Computed values

Compound	Space group	Case	Theory	Result	expt.
CdZn3Te4	Amm2	+0.8% uniaxial strain along [001]	PET-MAD-S 1.6 (machine-learned potential)	average volume per atom 30.2 Å³/atom	-
Sn$_2$Ge$_5$C	R3m, rhombohedral	-	PET-OMat-S (machine-learned potential)	elastic stiffness constant C$_{44}$ 34.24 GPa; Poisson's ratio (Hill) 0.239; empirically predicted hardness H$_V$ 5.588 GPa; polycrystalline longitudinal elastic wave velocity v$_l$ 4.454 km/s; polycrystalline shear wave velocity 2.607 km/s; Debye temperature (elastic) 301.1 K	-
GeSc$_2$Se$_2$Te$_2$	Imm2, orthorhombic	-	PBE	computed minimum direct band gap 0.249 eV	-
titanium digermanide (TiGe$_2$)	I4/mmm, tetragonal	-	WC	computed band gap E$_g$ 0.00 eV	TiGe2 (Fddd): band gap = 0 eV (metallic, no gap)
InGa2P2As	Imm2	-	PET-MAD-S 1.6 (machine-learned potential)	formation enthalpy -0.43 eV per atom	-
YInAlN$_3$	I4mm, tetragonal	-	PBE	formation enthalpy -0.70 eV per atom	-
Ti2Mo2C3Si	P63/mmc	-1.6% biaxial strain in the (0001) plane	PBE	computed band gap E$_g$ 0.00 eV	-
AgCuIn$_2$	Pmm2, orthorhombic	under 4 GPa	LDA	average volume per atom 17.4 Å³/atom	-